Simulation summary

When the band of the twist of SiH2 bonded to C and Cl (one mode per cell) at the reacting site after the step SiH2Cl2(g) → SiH2Cl* + Cl* (at the two atoms of one dimer (bare Si and bare C)) on otherwise H-terminated Si(001)-2×1 (cell area 2.4 nm²) is calculated with DFT-PBEsol (remark: not checked against measurements; the product may have lower forms; rough, from few k-points), the integrated IR absorption intensity per cell, summed over both in-plane polarisations is 91 km/mol.